First-principles data

Crystal, System, Functional, Remark, Isotropic part of the ¹³⁹La hyperfine tensor [MHz], Lanthanum-139 axial hyperfine parameter b (with A∥ = a + 2b) [MHz]
A-La2O3, "N–Hf defect pair (N_{O}–Hf_{La}), charge +1, spin 1/2, on the O site with 6 La at a mean 2.73 Å, about C1 symmetry, nucleus: La with 6 O at 2.36 to 2.77 Å and 1 N at 2.65 Å, 2.65 Å from the atom with the most spin", HSE06 hybrid DFT, this charge is never the stable one; the isotropic part lacks core polarization, 142, 40.1